Calculated properties

| Crystal | Space group | Case | Functional | Remark | Result |
|---|---|---|---|---|---|
| monoclinic Al8Mo3 | C2/m, monoclinic | antisite Al on the Mo sublattice, site of multiplicity 2 and symmetry 2/m, cell with β = 101° | RPBE + dilute-defect thermodynamics with r2SCAN vibrations | not checked against measurements | log10 of the equilibrium concentration per lattice site at 400 °C (stoichiometric crystal) -20.3; log10 of the equilibrium concentration per lattice site at 400 °C (0.2 at.% excess Al) -10.6; log10 of the equilibrium concentration per lattice site at 400 °C (0.2 at.% excess Mo) -29.0 |
| the gas-phase dissociative electron attachment e⁻ + GaH2(NH3) → GaH(NH3)⁻ (as loosely held pieces) + H | - | - | PBE0-D3(BJ)//ωB97X-D3(BJ) | not checked against measurements | thermochemical threshold energy at 0 K 1.96 eV |
| 3C-SiC | - | vanadium atom occupying a Si lattice site, charge +1, no free-carrier scattering, 1e20 defects/cm³ | r2SCAN + T-matrix and Boltzmann transport | this method missed its lab check on dopants that give free carriers; the defect's scattering is probably a little low; may not be converged in the phonon mesh | reduction of the lattice thermal conductivity at 300 K 43 %; added thermal resistivity at 300 K 1.5 m K/kW |
| an interstitial O2 molecule in amorphous In-Ga-Zn oxide (In:Ga:Zn = 3:1:1) | - | at a site beside a void where it rests at charge 0 as a triplet O2 molecule, with O bonded to In at 2.59 Å, and O bonded to no metal | r2SCAN | a learned potential made the glass; not checked against measurements, and a related check on crystals missed; one site in one model; includes a lasting rearrangement of the glass | transition level below conduction band (0/-1) 0.28 eV |
| cubic TiN | Fm-3m, cubic | Pt diffusing interstitially | optB86b-vdW on r2SCAN geometries | not checked against measurements | migration barrier (in all three dimensions) 0.68 eV; solution energy at the highest saddle (against bulk Pt) 11.49 eV; energy of the true interstitial above the lowest form, where it takes a host atom's site 0.39 eV; migration barrier as a true interstitial, never resting on a host atom's site 0.29 eV |
| InAl7N8 | Cm | Gd on Al's site, an ordered alloy, on the 2a site with 4 N neighbours at a mean 1.91 Å | DD-RSH-CAM | - | highest stable charge 1 e; lowest stable charge 0.00 e |
| monoclinic InGaZnO4 | P2/m, monoclinic | interstitial N atom, Ga and Zn ordered in rows, charge +1, spin 1, about Cs symmetry, nucleus: O with 1 Ga at 1.93 Å and 3 In at 2.19 to 2.23 Å, 2.66 Å from the atom with the most spin | HSE06 | this charge is never the stable one | net p spin on the atom (in its PAW sphere) 0.031 electrons |
| gaseous PdF2 | - | name: palladium difluoride | ωB97M-V//ωB97X-D3(BJ) | - | Pd 4d share of the extra electron's orbital in the relaxed anion 72 %; F 2p share of the extra electron's orbital in the relaxed anion 26 %; root-mean-square radius of the extra electron's orbital in the relaxed anion 1.3 Å |
| H2O adsorbed on Mo(110) already carrying 8.0 O adatoms per square nanometre | - | 1.12 nm² cell | rev-vdW-DF2 | - | net Bader charge on the adsorbate 0.06 e; work function change on adsorption -0.44 eV; highest harmonic wavenumber of the adsorbate 3538 cm-1 |
| N dangling bond (backed by two Si) near the interface of nitrided SiO2 on Si0.75Ge0.25(110) strained to Si | - | 0.2 Å into the Si0.75Ge0.25 from interface 2 | HSE06 | one site in one model; the defect moves or rebonds away from this site; this method failed its lab check on Si and SiC | vertical level above valence band of Si0.75Ge0.25 (charge +1 to 0) 0.58 eV; relaxation energy after the vertical transition (charge +1 to 0) 0.23 eV; vertical level above valence band of Si0.75Ge0.25 (charge 0 to +1) -0.07 eV; relaxation energy after the vertical transition (charge 0 to +1) 0.43 eV; mass-weighted displacement ΔQ between the charge states (+1/0) 2.8 amu^½ Å |
| bilayer of H-WSTe (Te-W-S from the bottom) on MoSe2 midway between AbA BaB and AbA CbC stacking | - | sites lettered from the bottom, anions in capitals, strained to a common lattice | optB86b-vdW | not checked against measurements; sensitive to the choice of valence shells | energy relative to AbA BaB stacking 34.08 meV per unit cell; interlayer spacing between the facing atomic planes 3.512 Å |
| amorphous Si3N4 with 4.3 NH2 and 4.3 NH per nm² | - | Mo atom (in C6MoO6; bonded to 6 C) of reacted Mo(CO)6 (turned into C6H2MoNO6 (with NH2 from the slab, on Si)), coverage 0.86 per nm² | HSE06 ΔSCF on r2SCAN+rVV10 geometries | its lab check passed, but had no case like this; one small patch, and a learned potential made the glass; the surface is metastable, as it has a lower form; its calibration, in a metal, may not carry over; other products may be lower; less sure for a transition metal in a compound | core-level Mo 3d5/2 binding energy (from the vacuum level of the adsorbate-free surface, calibrated to one measured line) 232.12 eV |
| orthorhombic Ni2Si | Pnma, orthorhombic | Ni vacancy, site of multiplicity 4 and symmetry .m., lowest such form found | r2SCAN + dilute-defect thermodynamics with r2SCAN vibrations | this method missed its lab check on diffusion in compounds | log10 of the equilibrium concentration per lattice site at 400 °C (stoichiometric crystal) -6.8; log10 of the equilibrium concentration per lattice site at 400 °C (0.2 at.% excess Ni) -8.3; log10 of the equilibrium concentration per lattice site at 400 °C (0.2 at.% excess Si) -2.5 |
| short-circuited SrRuO3/BaTiO3/SrRuO3 (001) capacitor with a tetragonal P4mm film and SrO-terminated electrodes | - | 17 cation planes thick, ending in TiO2, cubic perovskite SrRuO3 strained to fit the film, abrupt single-domain model, with Hf in place of all the outermost cations at its top interface, polarized toward the top interface, planes counted from the interface that the polarization points away from | r2SCAN+rVV10 | not checked against measurements | mean cation Bader charge in cation plane 13 2.30 e; mean cation Bader charge in cation plane 14 1.56 e; mean cation Bader charge in cation plane 15 2.30 e; mean cation Bader charge in cation plane 16 1.56 e; mean cation Bader charge in cation plane 17 2.57 e |
| amorphous SiO2 with 4.1 Si-CH3 per nm² | - | recoil ejection of H from the surface, kick along the outward normal to the H atom, which has 1 H-C bond to the surface and is outermost, 1.45 nm² cell at 0 K | HSE06 on r2SCAN geometries | not checked against measurements; a learned potential made the glass | frozen-atom removal energy (to take neutral H far away with every atom frozen) 4.89 eV |
| the gas-phase ion-pair formation e⁻ + WFCl4 → WCl4⁺ + F⁻ + e⁻ | - | - | r2SCAN-D4//ωB97X-D3(BJ) | not checked against measurements | thermochemical threshold energy at 0 K 9.17 eV |